Q: What does r2SCAN give for the Ni-Ag compound NiAg2 (space group Immm)?
A: The ΔHf is 0.25 eV atom⁻¹.